Calculated properties

When NiGe on 6H-SiC(0001) is calculated with r2SCAN, the interfacial energy γ is 1.62 J/m^2. We ran r2SCAN on WIr3/InP(001) and found that its interfacial energy γ is 0.85 J/m^2. We ran r2SCAN on NiGe on AlGaSb2(110) and found that its interfacial energy γ is 0.69 J/m^2. When Ag3Sb/Si(111) is calculated with r2SCAN, the interfacial energy γ is 0.57 J/m^2.